Within WC, GdCo5 (space group P6/mmm) is found to have an electronic density of states near the Fermi level (within about 0.2 eV) of 1.671 states/eV per atom, a spin polarisation near the Fermi level of -77.44 % and a largest atomic spin magnetic moment of 6.772 μ_B.
Cu<sub>2</sub>PBr (space group P-6m2) was studied in rev-vdW-DF2, where its electronic density of states near the Fermi level (within about 0.4 eV) equals 0.367 states/eV per atom.
Within HSE06, K4PI (space group R-3m) is found to have a calculated band gap of 0.53 eV.
Within PBE, monoclinic lithium metazirconate ((001) biaxial strain, ε = +1%) is found to have a distance from Li to its farthest first-shell neighbor of 2.474 Å and a (001) out-of-plane strain of -0.413 %.
GaAlAsSb (space group R3m) (uniaxial strain ε = +1.5% along [0001]) was studied in HSE06@PBE, where its calculated lowest direct bandgap equals 0.972 eV.
Within PBEsol, BaCdMoWO8 (space group I-4) (remark: doubtful) is found to have an orientationally averaged effective hole mass (harmonic average) of 2.063 m_e.
Within PBE, CuBiTeSe (space group Pmc2<sub>1</sub>) ((100) biaxial strain, ε = +1%) is found to have an E<sub>strained</sub> − E<sub>unstrained</sub> of 0.654 meV atom⁻¹ and a mean in-plane stress σ<sub>∥</sub> (positive = tensile) of 0.409 GPa.
Within PET-MAD-S 1.6 (machine-learned potential), Ba<sub>2</sub>HfZrSe<sub>6</sub> (space group P-3m1) is found to have an elastic tensor component C<sub>11</sub> of 74.16 GPa, an elastic tensor component C<sub>12</sub> of 29.81 GPa, an elastic tensor component C<sub>13</sub> of 12.95 GPa, an elastic tensor component C<sub>33</sub> of 89.72 GPa and an elastic tensor component C<sub>44</sub> of -13.76 GPa.